First-principles data

- In$_{4}$CdSe$_{7}$ [C2/c]: DFT (r2SCAN) electron effective mass 0.11 m₀
- SnGe4Si7 [Cm]: DFT (r2SCAN) (remark: doubtful) electron effective mass 0.41 m₀
- AlSc$_{5}$YN$_{7}$ [R3m]: DFT (r2SCAN) electron effective mass 0.27 m₀
- HgCd$_{5}$S$_{3}$Te$_{3}$ [Cm], +0.8% (001) biaxial strain: DFT-PBEsol (remark: doubtful: the gap is so narrow that the bands may be inverted) electron effective mass 0.05 m₀
- PbWO$_{4}$ [P2$_{1}$3]: DFT-PBEsol electron effective mass 3.00 m₀
- CsAlS2 [C2/c]: HLE17 electron effective mass 0.40 m₀
- H$_{3}$PS$_{4}$ [Cm]: GLLB-SC electron effective mass 1.50 m₀
- lithium potassium tungstate [I$\bar{4}$]: DFT-PBEsol electron effective mass 0.80 m₀